Relaxed structures from a DFT study of the reaction Mg(C5H5)2(g) + H* → MgC5H5* + C5H6(g) (exchange with a surface group; the molecule's C atom bonds to the surface group's H atom, and the rest of the molecule stays on the surface) at a surface N atom on H-covered InN(000-1)

They can include metastable forms and reference structures, such as a clean host or a free molecule. Learned potentials proposed many of the starting structures, and made any amorphous part.

A slab (C10H37In48MgN51), relaxed in r2SCAN+rVV10 with the first 45 atoms held:
147
Lattice="12.2549 0 0 -6.1275 10.6131 0 0 0 30" pbc="T T F"
H 3.659 0.852 6
H 9.687 2.743 6
H -1.092 3.481 6
H -2.468 4.389 6
H 3.56 6.281 6
H 5.036 7.019 6
H 3.659 7.927 6
H -2.567 9.818 6
H -1.092 10.556 6
N 4.085 0 6.337
N -2.042 3.538 6.337
N 4.085 7.075 6.337
H 10.213 0 6.707
H 1.021 1.769 6.707
H 7.149 1.769 6.707
H 4.085 3.538 6.707
H 1.021 5.307 6.707
H 7.149 5.307 6.707
H -2.043 7.075 6.707
H -5.106 8.844 6.707
H 1.021 8.844 6.707
In 4.085 0 8.457
In 10.213 0 8.457
In 1.021 1.769 8.457
In 7.149 1.769 8.457
In -2.042 3.538 8.457
In 4.085 3.538 8.457
In 1.021 5.307 8.457
In 7.149 5.307 8.457
In -2.043 7.075 8.457
In 4.085 7.075 8.457
In -5.106 8.844 8.457
In 1.021 8.844 8.457
N 2.042 0 9.145
N 8.17 0 9.145
N -1.021 1.769 9.145
N 5.106 1.769 9.145
N 2.042 3.538 9.145
N 8.17 3.538 9.145
N -1.021 5.307 9.145
N 5.106 5.307 9.145
N -4.085 7.075 9.145
N 2.042 7.075 9.145
N -1.021 8.844 9.145
N 5.106 8.844 9.145
In 2.047 0.001 11.304
In 8.167 0.001 11.292
In -1.023 1.776 11.309
In 5.104 1.764 11.302
In 2.045 3.535 11.292
In 8.176 3.536 11.308
In -1.026 5.302 11.306
In 5.101 5.312 11.307
In -4.084 7.079 11.291
In 2.052 7.078 11.309
In -1.023 8.849 11.304
In 5.105 8.836 11.308
N 4.085 0.001 12.018
N 10.213 -0.001 11.991
N 1.024 1.766 12.008
N 7.143 1.77 12.008
N -2.043 3.539 12.021
N 4.089 3.533 12.007
N 1.021 5.307 11.988
N 7.149 5.308 11.992
N -2.04 7.079 12.003
N 4.088 7.075 12.026
N -5.104 8.849 12.007
N 1.018 8.845 12.006
In 1.016 5.317 14.139
In 7.142 5.299 14.143
In 4.096 10.611 14.142
In 4.082 0.001 14.169
In 1.02 1.759 14.163
In 7.137 1.776 14.161
In -2.043 3.542 14.184
In 4.1 3.53 14.159
In -2.032 7.078 14.155
In 4.091 7.073 14.192
In 1.017 8.839 14.161
In -5.109 8.858 14.161
N 2.046 3.543 14.849
N 2.049 0 14.902
N 8.173 0.005 14.855
N 5.101 1.758 14.916
N 11.236 1.759 14.854
N 8.155 3.54 14.859
N -1.013 5.321 14.869
N 5.115 5.289 14.872
N -4.085 7.075 14.856
N 2.033 7.073 14.854
N -1.026 8.851 14.889
N 5.114 8.857 14.873
In 8.189 0.004 16.989
In 11.183 1.842 17.02
In 8.245 3.545 17.024
In 2.042 3.559 16.978
In -1.057 5.243 17.039
In 5.072 5.364 17.042
In 2.127 7.071 17.022
In 8.164 7.067 16.985
In 5.068 8.777 17.045
In -1.044 8.898 17.04
In 2.1 0.006 17.064
In 5.067 1.697 17.074
N 1.009 1.789 17.6
N 1.037 8.838 17.602
N 10.229 0.004 17.666
N 7.15 1.778 17.656
N 4.084 3.528 17.674
N 10.206 3.543 17.714
N 1.018 5.319 17.664
N 7.146 5.3 17.668
N -2.046 7.081 17.66
N 4.089 7.067 17.711
N -5.103 8.839 17.66
N -2.053 10.59 17.888
H 1.015 1.82 18.618
H 1.062 8.851 18.625
H 10.199 0.01 18.688
H 7.199 1.787 18.677
H 4.047 3.541 18.696
H 1.035 5.314 18.686
H 7.162 5.316 18.69
H -2.076 7.067 18.681
H -5.086 8.818 18.682
H 6.522 0.077 19.453
H 0.796 0.153 19.732
H -0.576 8.155 19.739
Mg -2.125 10.472 19.988
H 2.174 2.436 20.251
C 1.613 0.271 20.43
C 0.138 10.209 20.386
C -0.387 8.87 20.53
C 2.321 1.468 20.713
C -4.046 9.88 21.311
H -4.41 8.864 21.371
C 6.604 0.053 21.676
C 3.213 1.2 21.779
H 7.015 1.026 21.91
C -0.341 8.552 21.899
H 3.885 1.906 22.245
C -3.068 10.459 22.151
H -0.667 7.618 22.336
C 0.181 9.651 22.594
H -2.505 9.95 22.917
H 0.305 9.716 23.666

A slab (C10H37In48MgN51), relaxed in r2SCAN+rVV10 with the first 45 atoms held:
147
Lattice="12.2549 0 0 -6.1275 10.6131 0 0 0 30" pbc="T T F"
H 3.659 0.852 6
H 9.687 2.743 6
H -1.092 3.481 6
H -2.468 4.389 6
H 3.56 6.281 6
H 5.036 7.019 6
H 3.659 7.927 6
H -2.567 9.818 6
H -1.092 10.556 6
N 4.085 0 6.337
N -2.042 3.538 6.337
N 4.085 7.075 6.337
H 10.213 0 6.707
H 1.021 1.769 6.707
H 7.149 1.769 6.707
H 4.085 3.538 6.707
H 1.021 5.307 6.707
H 7.149 5.307 6.707
H -2.043 7.075 6.707
H -5.106 8.844 6.707
H 1.021 8.844 6.707
In 4.085 0 8.457
In 10.213 0 8.457
In 1.021 1.769 8.457
In 7.149 1.769 8.457
In -2.042 3.538 8.457
In 4.085 3.538 8.457
In 1.021 5.307 8.457
In 7.149 5.307 8.457
In -2.043 7.075 8.457
In 4.085 7.075 8.457
In -5.106 8.844 8.457
In 1.021 8.844 8.457
N 2.042 0 9.145
N 8.17 0 9.145
N -1.021 1.769 9.145
N 5.106 1.769 9.145
N 2.042 3.538 9.145
N 8.17 3.538 9.145
N -1.021 5.307 9.145
N 5.106 5.307 9.145
N -4.085 7.075 9.145
N 2.042 7.075 9.145
N -1.021 8.844 9.145
N 5.106 8.844 9.145
In 2.047 -0.001 11.304
In 8.166 0 11.292
In -1.023 1.776 11.306
In 5.105 1.765 11.304
In 2.045 3.536 11.291
In 8.177 3.536 11.309
In -1.026 5.302 11.308
In 5.1 5.312 11.308
In -4.083 7.078 11.292
In 2.05 7.077 11.308
In -1.024 8.849 11.302
In 5.104 8.835 11.309
N 4.086 0 12.018
N 10.212 0.001 11.989
N 1.023 1.766 12.003
N 7.144 1.769 12.008
N -2.041 3.538 12.021
N 4.088 3.534 12.007
N 1.022 5.306 11.992
N 7.148 5.307 11.991
N -2.039 7.08 12.008
N 4.083 7.074 12.026
N -5.104 8.847 12.006
N 1.015 8.843 12.007
In 10.224 -0.001 14.139
In 1.018 5.316 14.143
In 7.142 5.299 14.142
In 4.087 0.003 14.169
In 1.018 1.759 14.155
In 7.14 1.775 14.163
In -2.039 3.536 14.184
In 4.098 3.533 14.161
In -2.03 7.082 14.161
In 4.08 7.072 14.192
In 1.007 8.835 14.16
In -5.109 8.851 14.161
N 2.045 10.607 14.849
N 2.05 0.001 14.889
N -1.014 1.755 14.868
N 5.102 1.763 14.903
N 2.042 3.538 14.856
N 8.16 3.541 14.852
N -1.012 5.319 14.859
N 5.113 5.293 14.872
N -4.082 7.071 14.855
N 2.023 7.076 14.872
N -1.028 8.855 14.916
N 5.108 8.854 14.854
In -1.059 1.832 17.039
In 2.038 3.548 16.985
In 8.258 3.546 17.018
In -1.053 5.238 17.024
In 5.067 5.374 17.044
In 2.109 7.077 17.042
In 8.163 7.057 16.988
In 5.06 8.774 17.023
In -4.027 10.606 17.04
In 2.06 10.603 16.978
In 5.082 1.715 17.065
In -1.064 8.915 17.074
N 7.172 1.771 17.599
N 7.136 8.834 17.603
N 1.027 1.77 17.659
N -2.035 3.541 17.713
N 4.079 3.538 17.659
N 1.016 5.313 17.669
N 7.143 5.291 17.665
N -2.036 7.07 17.656
N 4.076 7.076 17.711
N 1.013 8.85 17.675
N 4.097 10.61 17.664
N 4.069 0.02 17.888
H 7.197 1.753 18.617
H 7.134 8.806 18.625
H 1.03 1.802 18.681
H 4.053 3.535 18.681
H 1.022 5.291 18.69
H 7.163 5.312 18.687
H -2.052 7.024 18.677
H 1.042 8.876 18.696
H 4.085 10.599 18.686
H -3.207 8.453 19.478
H 5.86 2.772 19.739
H -4.907 10.574 19.721
Mg 4.005 0.138 19.988
H 7.154 0.43 20.212
C 5.563 1.997 20.431
C -3.495 8.934 20.402
C -4.388 10.065 20.524
C 6.249 0.782 20.691
C 4.472 2.083 21.329
H 3.775 2.907 21.408
C -3.279 8.431 21.702
C 5.585 0.13 21.758
C -4.695 10.206 21.888
H -2.643 7.594 21.954
C 4.495 0.936 22.155
H -0.26 9.803 22.207
H 0.789 0.353 22.31
C -4.015 9.21 22.603
H 3.785 0.696 22.929
H -4.03 9.086 23.677

A slab (C10H37In48MgN51), relaxed in r2SCAN+rVV10 with the first 45 atoms held:
147
Lattice="12.2549 0 0 -6.1275 10.6131 0 0 0 30" pbc="T T F"
H 3.659 0.852 6
H 9.687 2.743 6
H -1.092 3.481 6
H -2.468 4.389 6
H 3.56 6.281 6
H 5.036 7.019 6
H 3.659 7.927 6
H -2.567 9.818 6
H -1.092 10.556 6
N 4.085 0 6.337
N -2.042 3.538 6.337
N 4.085 7.075 6.337
H 10.213 0 6.707
H 1.021 1.769 6.707
H 7.149 1.769 6.707
H 4.085 3.538 6.707
H 1.021 5.307 6.707
H 7.149 5.307 6.707
H -2.043 7.075 6.707
H -5.106 8.844 6.707
H 1.021 8.844 6.707
In 4.085 0 8.457
In 10.213 0 8.457
In 1.021 1.769 8.457
In 7.149 1.769 8.457
In -2.042 3.538 8.457
In 4.085 3.538 8.457
In 1.021 5.307 8.457
In 7.149 5.307 8.457
In -2.043 7.075 8.457
In 4.085 7.075 8.457
In -5.106 8.844 8.457
In 1.021 8.844 8.457
N 2.042 0 9.145
N 8.17 0 9.145
N -1.021 1.769 9.145
N 5.106 1.769 9.145
N 2.042 3.538 9.145
N 8.17 3.538 9.145
N -1.021 5.307 9.145
N 5.106 5.307 9.145
N -4.085 7.075 9.145
N 2.042 7.075 9.145
N -1.021 8.844 9.145
N 5.106 8.844 9.145
In 2.05 0 11.311
In 8.173 0 11.291
In 5.103 1.764 11.308
In 11.228 1.773 11.309
In 2.043 3.541 11.293
In 8.178 3.537 11.307
In -1.023 5.298 11.31
In 5.104 5.309 11.302
In 2.046 7.074 11.305
In 8.167 7.077 11.291
In 5.105 8.843 11.301
In -1.024 8.853 11.305
N 4.087 0.001 12.024
N 1.02 1.77 11.993
N 7.149 1.769 11.998
N 4.088 3.54 12.006
N 10.211 3.535 12.024
N 1.023 5.31 12.01
N 7.145 5.305 12.001
N -2.042 7.077 11.989
N 4.088 7.077 12.008
N 1.023 8.844 12
N 7.143 8.845 12.009
N 4.087 10.608 12.013
In 1.015 1.766 14.147
In -2.03 7.076 14.139
In 4.091 0.001 14.188
In 7.142 1.779 14.151
In 4.09 3.536 14.16
In 10.21 3.533 14.188
In 1.02 5.313 14.168
In 7.142 5.297 14.151
In 4.09 7.081 14.155
In 1.018 8.84 14.151
In 7.137 8.853 14.164
In 4.096 10.607 14.167
N -4.084 7.073 14.847
N 2.033 0.003 14.85
N 8.169 0.002 14.868
N 5.114 1.781 14.876
N 11.239 1.754 14.875
N 2.045 3.533 14.862
N 8.154 3.539 14.871
N -1.023 5.316 14.851
N 5.103 5.315 14.886
N 2.056 7.087 14.87
N -1.012 8.831 14.871
N 5.1 8.834 14.916
In 2.13 0.014 17.013
In 8.162 0.012 16.997
In 5.067 1.705 17.048
In -1.058 1.834 17.045
In 2.035 3.537 17.011
In 8.245 3.54 17.039
In -1.062 5.237 17.022
In 5.069 5.353 17.032
In -4.07 7.072 16.974
In 2.1 7.082 17.021
In -1.057 8.906 17.041
In 5.075 8.776 17.076
N 1.017 5.33 17.548
N -5.09 8.854 17.606
N 1.017 1.755 17.659
N 7.145 1.78 17.675
N 4.093 3.541 17.651
N 10.209 3.538 17.724
N 7.14 5.312 17.66
N -2.035 7.071 17.661
N 1.029 8.845 17.672
N -2.039 10.61 17.723
N 4.082 10.605 17.673
N 4.068 7.056 17.879
H 1.017 5.305 18.576
H -5.046 8.855 18.623
H 10.178 0.004 18.694
H 1.047 1.787 18.679
H 7.155 1.766 18.696
H 4.017 3.568 18.671
H 7.154 5.332 18.682
H -2.049 7.061 18.683
H 1.026 8.841 18.694
Mg 4.075 6.932 19.939
H 5.713 9.642 19.85
H 7.203 7.374 19.973
H 0.13 3.602 20.112
C 0.951 4.24 20.417
H 2.694 2.858 20.465
C 5.552 8.795 20.502
C 2.297 3.861 20.566
C 6.338 7.618 20.574
C 0.838 5.607 20.722
H -0.078 6.184 20.73
C 3.029 4.987 20.998
C 2.11 6.087 21.092
H 4.013 4.94 21.448
C 4.566 8.721 21.515
C 5.843 6.828 21.637
H 2.277 7.016 21.624
H 3.837 9.484 21.747
H 6.252 5.884 21.965
C 4.758 7.512 22.222
H 4.168 7.162 23.055

A slab (C10H37In48MgN51), relaxed in r2SCAN+rVV10 with the first 45 atoms held:
147
Lattice="12.2549 0 0 -6.1275 10.6131 0 0 0 30" pbc="T T F"
H 3.659 0.852 6
H 9.687 2.743 6
H -1.092 3.481 6
H -2.468 4.389 6
H 3.56 6.281 6
H 5.036 7.019 6
H 3.659 7.927 6
H -2.567 9.818 6
H -1.092 10.556 6
N 4.085 0 6.337
N -2.042 3.538 6.337
N 4.085 7.075 6.337
H 10.213 0 6.707
H 1.021 1.769 6.707
H 7.149 1.769 6.707
H 4.085 3.538 6.707
H 1.021 5.307 6.707
H 7.149 5.307 6.707
H -2.043 7.075 6.707
H -5.106 8.844 6.707
H 1.021 8.844 6.707
In 4.085 0 8.457
In 10.213 0 8.457
In 1.021 1.769 8.457
In 7.149 1.769 8.457
In -2.042 3.538 8.457
In 4.085 3.538 8.457
In 1.021 5.307 8.457
In 7.149 5.307 8.457
In -2.043 7.075 8.457
In 4.085 7.075 8.457
In -5.106 8.844 8.457
In 1.021 8.844 8.457
N 2.042 0 9.145
N 8.17 0 9.145
N -1.021 1.769 9.145
N 5.106 1.769 9.145
N 2.042 3.538 9.145
N 8.17 3.538 9.145
N -1.021 5.307 9.145
N 5.106 5.307 9.145
N -4.085 7.075 9.145
N 2.042 7.075 9.145
N -1.021 8.844 9.145
N 5.106 8.844 9.145
In 5.101 1.764 11.306
In 11.229 1.774 11.307
In 2.043 3.541 11.291
In 8.179 3.541 11.309
In -1.023 5.299 11.308
In 5.105 5.312 11.304
In 2.047 7.076 11.304
In 8.167 7.076 11.292
In 5.104 8.84 11.302
In -1.023 8.852 11.309
In -4.079 10.612 11.308
In 2.045 10.61 11.292
N 4.084 0.002 12.021
N 1.021 1.77 11.992
N 7.148 1.769 11.988
N -2.04 3.537 12.026
N 4.087 3.542 12.003
N 1.023 5.311 12.007
N 7.145 5.307 12.007
N -2.042 7.075 11.991
N 4.085 7.077 12.018
N 1.024 8.841 12.007
N 7.143 8.845 12.008
N 4.089 10.609 12.007
In 1.014 1.761 14.143
In 7.143 1.78 14.139
In -2.032 7.074 14.142
In 4.084 0.004 14.184
In -2.037 3.536 14.192
In 4.095 3.541 14.155
In 1.019 5.321 14.161
In 7.144 5.301 14.161
In 4.081 7.077 14.169
In 1.02 8.834 14.162
In 7.136 8.852 14.162
In 4.101 10.606 14.159
N 8.174 0.006 14.848
N 2.027 0.002 14.86
N -1.012 1.752 14.872
N 5.114 1.783 14.868
N 2.042 3.537 14.855
N 8.16 3.535 14.854
N -1.013 5.319 14.873
N 5.101 5.313 14.889
N -4.082 7.081 14.856
N 2.049 7.076 14.903
N -1.019 8.835 14.852
N 5.101 8.833 14.917
In 2.117 0.007 17.026
In 8.17 0.022 16.976
In 5.07 1.705 17.039
In -1.056 1.827 17.042
In 2.036 3.529 16.984
In 8.254 3.534 17.023
In -1.059 5.24 17.044
In 5.083 5.361 17.041
In -4.066 7.08 16.988
In -1.073 8.918 17.018
In 2.1 7.082 17.065
In 5.066 8.772 17.075
N 7.164 5.302 17.604
N 1.009 8.865 17.598
N 4.079 0.005 17.714
N 1.018 1.762 17.669
N 7.146 1.782 17.663
N -2.038 3.53 17.712
N 4.081 3.542 17.659
N 1.025 5.302 17.66
N -2.025 7.08 17.666
N -5.106 8.853 17.658
N 4.084 10.604 17.674
N 4.074 7.052 17.889
H 7.19 5.314 18.626
H 1.012 8.898 18.616
H 10.173 0.003 18.695
H 1.035 1.781 18.69
H 7.162 1.774 18.685
H 4.051 3.529 18.68
H 1.042 5.28 18.681
H -2.054 7.086 18.687
H -5.057 8.861 18.679
H 6.53 7.148 19.485
H 5.559 4.607 19.72
H 0.783 7.229 19.724
Mg 3.995 6.923 19.989
H 2.17 9.507 20.241
C 6.258 6.653 20.408
C 1.6 7.345 20.422
C 5.727 5.314 20.525
C 2.312 8.539 20.705
C 2.063 6.34 21.305
H 1.693 5.325 21.366
C 6.572 7.093 21.709
C 3.202 8.269 21.773
C 5.748 4.977 21.89
H 6.973 8.065 21.966
C 3.041 6.916 22.147
H 3.875 8.973 22.238
H 5.409 4.04 22.309
C 6.261 6.065 22.609
H 3.598 6.407 22.916
H 6.367 6.115 23.683

A slab (C10H37In48MgN51), relaxed in r2SCAN+rVV10 with the first 45 atoms held:
147
Lattice="12.2549 0 0 -6.1275 10.6131 0 0 0 30" pbc="T T F"
H 3.659 0.852 6
H 9.687 2.743 6
H -1.092 3.481 6
H -2.468 4.389 6
H 3.56 6.281 6
H 5.036 7.019 6
H 3.659 7.927 6
H -2.567 9.818 6
H -1.092 10.556 6
N 4.085 0 6.337
N -2.042 3.538 6.337
N 4.085 7.075 6.337
H 10.213 0 6.707
H 1.021 1.769 6.707
H 7.149 1.769 6.707
H 4.085 3.538 6.707
H 1.021 5.307 6.707
H 7.149 5.307 6.707
H -2.043 7.075 6.707
H -5.106 8.844 6.707
H 1.021 8.844 6.707
In 4.085 0 8.457
In 10.213 0 8.457
In 1.021 1.769 8.457
In 7.149 1.769 8.457
In -2.042 3.538 8.457
In 4.085 3.538 8.457
In 1.021 5.307 8.457
In 7.149 5.307 8.457
In -2.043 7.075 8.457
In 4.085 7.075 8.457
In -5.106 8.844 8.457
In 1.021 8.844 8.457
N 2.042 0 9.145
N 8.17 0 9.145
N -1.021 1.769 9.145
N 5.106 1.769 9.145
N 2.042 3.538 9.145
N 8.17 3.538 9.145
N -1.021 5.307 9.145
N 5.106 5.307 9.145
N -4.085 7.075 9.145
N 2.042 7.075 9.145
N -1.021 8.844 9.145
N 5.106 8.844 9.145
In 2.048 -0.001 11.304
In 8.167 0 11.292
In -1.023 1.776 11.306
In 5.105 1.765 11.304
In 2.045 3.536 11.291
In 8.177 3.536 11.309
In -1.025 5.302 11.308
In 5.1 5.312 11.308
In -4.083 7.078 11.292
In 2.05 7.078 11.308
In -1.024 8.849 11.302
In 5.104 8.835 11.309
N 4.086 0 12.018
N 10.213 0.001 11.989
N 1.024 1.766 12.003
N 7.145 1.769 12.008
N -2.041 3.538 12.021
N 4.088 3.534 12.007
N 1.023 5.306 11.992
N 7.148 5.307 11.991
N -2.039 7.08 12.008
N 4.083 7.074 12.026
N -5.104 8.847 12.006
N 1.015 8.843 12.007
In 10.224 -0.001 14.139
In 1.019 5.316 14.143
In 7.142 5.299 14.142
In 4.088 0.003 14.169
In 1.019 1.759 14.155
In 7.141 1.775 14.163
In -2.038 3.537 14.184
In 4.099 3.533 14.161
In -2.03 7.083 14.161
In 4.081 7.072 14.192
In 1.008 8.835 14.16
In -5.109 8.851 14.161
N 2.046 10.607 14.849
N 2.051 0.002 14.888
N -1.013 1.755 14.868
N 5.103 1.763 14.903
N 2.043 3.538 14.856
N 8.161 3.541 14.852
N -1.012 5.319 14.859
N 5.114 5.293 14.872
N -4.081 7.071 14.855
N 2.023 7.077 14.873
N -1.028 8.855 14.916
N 5.109 8.854 14.854
In -1.058 1.832 17.038
In 2.039 3.548 16.985
In 8.259 3.546 17.018
In -1.052 5.238 17.024
In 5.068 5.373 17.044
In 2.11 7.077 17.042
In 8.165 7.057 16.989
In 5.061 8.774 17.023
In -4.027 10.606 17.04
In 2.061 10.603 16.979
In 5.083 1.716 17.066
In -1.063 8.915 17.075
N 7.173 1.77 17.599
N 7.137 8.834 17.603
N 1.027 1.771 17.659
N -2.035 3.541 17.714
N 4.08 3.538 17.659
N 1.017 5.313 17.669
N 7.144 5.291 17.665
N -2.035 7.071 17.657
N 4.077 7.076 17.711
N 1.013 8.85 17.675
N 4.098 10.61 17.664
N 4.07 0.02 17.888
H 7.198 1.753 18.617
H 7.135 8.806 18.626
H 1.03 1.804 18.68
H 4.055 3.534 18.681
H 1.023 5.29 18.69
H 7.164 5.312 18.687
H -2.052 7.024 18.677
H 1.042 8.876 18.696
H 4.087 10.6 18.686
H -3.2 8.453 19.488
H 5.867 2.773 19.741
H -4.899 10.578 19.714
Mg 4.005 0.142 19.988
H 7.156 0.427 20.213
C 5.568 1.997 20.432
C -3.495 8.937 20.409
C -4.385 10.071 20.522
C 6.252 0.781 20.691
C 4.477 2.085 21.33
H 3.782 2.91 21.409
C -3.287 8.439 21.711
C 5.585 0.13 21.757
C -4.7 10.217 21.884
H -2.653 7.601 21.97
C 4.496 0.937 22.155
H -0.263 9.801 22.206
H 0.785 0.367 22.299
C -4.026 9.222 22.606
H 3.785 0.698 22.928
H -4.046 9.101 23.68

A slab (C5H31In48MgN51), relaxed in r2SCAN+rVV10 with the first 45 atoms held:
136
Lattice="12.2549 0 0 -6.1275 10.6131 0 0 0 30" pbc="T T F"
H 3.659 0.852 6
H 9.687 2.743 6
H -1.092 3.481 6
H -2.468 4.389 6
H 3.56 6.281 6
H 5.036 7.019 6
H 3.659 7.927 6
H -2.567 9.818 6
H -1.092 10.556 6
N 4.085 0 6.337
N -2.042 3.538 6.337
N 4.085 7.075 6.337
H 10.213 0 6.707
H 1.021 1.769 6.707
H 7.149 1.769 6.707
H 4.085 3.538 6.707
H 1.021 5.307 6.707
H 7.149 5.307 6.707
H -2.043 7.075 6.707
H -5.106 8.844 6.707
H 1.021 8.844 6.707
In 4.085 0 8.457
In 10.213 0 8.457
In 1.021 1.769 8.457
In 7.149 1.769 8.457
In -2.042 3.538 8.457
In 4.085 3.538 8.457
In 1.021 5.307 8.457
In 7.149 5.307 8.457
In -2.043 7.075 8.457
In 4.085 7.075 8.457
In -5.106 8.844 8.457
In 1.021 8.844 8.457
N 2.042 0 9.145
N 8.17 0 9.145
N -1.021 1.769 9.145
N 5.106 1.769 9.145
N 2.042 3.538 9.145
N 8.17 3.538 9.145
N -1.021 5.307 9.145
N 5.106 5.307 9.145
N -4.085 7.075 9.145
N 2.042 7.075 9.145
N -1.021 8.844 9.145
N 5.106 8.844 9.145
In 5.106 1.768 11.308
In 11.226 1.776 11.309
In 2.035 3.542 11.287
In 8.184 3.553 11.303
In -1.024 5.309 11.312
In 5.104 5.323 11.305
In -4.083 7.073 11.298
In 2.055 7.077 11.318
In -1.021 8.84 11.298
In 5.1 8.827 11.312
In -4.09 10.611 11.299
In 2.049 10.6 11.285
N 1.02 1.768 11.997
N 7.166 1.77 11.956
N -2.038 3.544 12.028
N 4.082 3.547 11.975
N 1.019 5.312 12.007
N 7.144 5.309 12.019
N -2.041 7.082 12.027
N 1.014 8.842 12.019
N 7.147 8.842 12.005
N -2.047 10.604 11.983
N 4.09 10.608 12
N 4.085 7.072 12.058
In 1.014 1.771 14.147
In 7.204 1.776 14.093
In 4.079 3.572 14.122
In -2.051 10.59 14.125
In -2.035 3.554 14.193
In 1.013 5.322 14.163
In 7.116 5.294 14.18
In -2.034 7.092 14.187
In 4.089 7.051 14.238
In 1.001 8.836 14.176
In 7.138 8.839 14.156
In 4.109 10.598 14.153
N 5.134 1.768 14.675
N 11.236 1.76 14.861
N 2.037 3.541 14.856
N 8.165 3.539 14.869
N -1.016 5.332 14.891
N 2.023 7.083 14.892
N 8.164 7.069 14.881
N 5.117 8.843 14.893
N -1.034 8.868 14.947
N -4.088 10.611 14.854
N 2.053 10.608 14.856
N 5.101 5.272 14.956
In 5.153 1.796 16.773
In 2.098 0.006 16.996
In -1.055 1.846 17.025
In 2.108 3.548 17.004
In 8.265 3.551 17.037
In 8.152 7.052 17.011
In 2.076 10.605 16.985
In -1.046 5.271 17.06
In 2.111 7.08 17.061
In 5.077 8.733 17.061
In -1.089 9.004 17.121
In 4.992 5.224 17.189
N 7.165 1.767 17.594
N 1.023 1.77 17.651
N -2.027 3.554 17.733
N 1.031 5.305 17.673
N 7.129 5.284 17.695
N 4.081 7.034 17.745
N -2.044 7.127 17.693
N -5.086 8.855 17.673
N 1.005 8.864 17.687
N 4.12 10.601 17.663
N 4.085 0.199 17.775
N 4.083 3.348 17.794
H 7.065 1.761 18.611
H 10.223 0.002 18.685
H 0.982 1.781 18.672
H 1.06 5.272 18.694
H 7.185 5.287 18.715
H -2.076 7.099 18.715
H -5.066 8.861 18.694
H 1.059 8.881 18.708
Mg 3.726 1.771 19.19
H 1.474 0.324 20.771
H 1.351 3.017 20.768
C 2.301 1 20.94
C 2.236 2.42 20.938
C 3.624 0.625 21.261
C 3.521 2.916 21.254
H 3.8 3.958 21.315
H -2.134 10.226 21.342
C 4.383 1.808 21.445
H 5.425 1.856 21.729

A slab (C5H31In48MgN51), relaxed in r2SCAN+rVV10 with the first 45 atoms held:
136
Lattice="12.2549 0 0 -6.1275 10.6131 0 0 0 30" pbc="T T F"
H 3.659 0.852 6
H 9.687 2.743 6
H -1.092 3.481 6
H -2.468 4.389 6
H 3.56 6.281 6
H 5.036 7.019 6
H 3.659 7.927 6
H -2.567 9.818 6
H -1.092 10.556 6
N 4.085 0 6.337
N -2.042 3.538 6.337
N 4.085 7.075 6.337
H 10.213 0 6.707
H 1.021 1.769 6.707
H 7.149 1.769 6.707
H 4.085 3.538 6.707
H 1.021 5.307 6.707
H 7.149 5.307 6.707
H -2.043 7.075 6.707
H -5.106 8.844 6.707
H 1.021 8.844 6.707
In 4.085 0 8.457
In 10.213 0 8.457
In 1.021 1.769 8.457
In 7.149 1.769 8.457
In -2.042 3.538 8.457
In 4.085 3.538 8.457
In 1.021 5.307 8.457
In 7.149 5.307 8.457
In -2.043 7.075 8.457
In 4.085 7.075 8.457
In -5.106 8.844 8.457
In 1.021 8.844 8.457
N 2.042 0 9.145
N 8.17 0 9.145
N -1.021 1.769 9.145
N 5.106 1.769 9.145
N 2.042 3.538 9.145
N 8.17 3.538 9.145
N -1.021 5.307 9.145
N 5.106 5.307 9.145
N -4.085 7.075 9.145
N 2.042 7.075 9.145
N -1.021 8.844 9.145
N 5.106 8.844 9.145
In 2.055 0 11.318
In 8.172 0.003 11.297
In 5.103 1.753 11.305
In 11.231 1.768 11.312
In 2.035 3.534 11.287
In 8.184 3.522 11.303
In -1.029 5.3 11.309
In 5.105 5.308 11.308
In -4.079 7.089 11.285
In 2.037 7.078 11.299
In 5.106 8.849 11.298
In -1.028 8.862 11.313
N 1.019 1.764 12.007
N 7.143 1.767 12.018
N -2.038 3.532 12.028
N 4.081 3.529 11.975
N 1.02 5.308 11.998
N 7.166 5.306 11.955
N -2.037 7.081 12
N 4.08 7.085 11.983
N 1.02 8.847 12.005
N 7.141 8.847 12.018
N 4.086 10.608 12.027
N 4.084 0.004 12.059
In 4.078 3.503 14.122
In 1.014 5.305 14.149
In 7.204 5.3 14.092
In 4.074 7.099 14.125
In 4.088 0.024 14.239
In 1.013 1.754 14.163
In 7.115 1.783 14.18
In -2.035 3.523 14.193
In -2.019 7.09 14.153
In 1.01 8.849 14.156
In 7.127 8.853 14.175
In 4.093 10.598 14.186
N 5.133 5.308 14.671
N 8.163 0.007 14.881
N 11.239 1.745 14.89
N 2.037 3.535 14.858
N 8.165 3.537 14.869
N -1.019 5.316 14.864
N -4.075 7.081 14.855
N 2.039 7.078 14.857
N -1.011 8.845 14.891
N 5.092 8.821 14.945
N -4.106 10.605 14.894
N 5.101 1.803 14.956
In 5.153 5.28 16.768
In 8.15 0.026 17.01
In 2.108 3.529 17.006
In 8.266 3.526 17.037
In -1.054 5.231 17.03
In -4.055 7.084 16.984
In 2.098 7.069 17
In 11.209 1.808 17.058
In 5.036 8.687 17.118
In -1.05 8.954 17.058
In -4.02 10.607 17.064
In 4.992 1.852 17.188
N 7.163 5.308 17.592
N 4.081 0.04 17.738
N 1.03 1.772 17.675
N 7.128 1.794 17.696
N -2.026 3.522 17.736
N 1.023 5.306 17.657
N -2.011 7.089 17.662
N 1.04 8.835 17.673
N 7.129 8.823 17.692
N 4.083 10.565 17.688
N 4.085 3.728 17.792
N 4.086 6.877 17.772
H 7.062 5.314 18.609
H 1.057 1.804 18.696
H 7.184 1.794 18.717
H 0.985 5.294 18.679
H -2.039 7.077 18.683
H 1.059 8.832 18.694
H 7.173 8.799 18.713
H 4.053 10.6 18.71
Mg 3.742 5.304 19.19
H 1.386 4.081 20.795
H 1.522 6.772 20.777
C 2.348 6.094 20.948
C 2.276 4.674 20.954
H 3.833 3.132 21.334
C 3.56 4.174 21.263
C 3.677 6.466 21.251
H 4.053 7.476 21.319
C 4.432 5.279 21.436
H 5.476 5.226 21.709
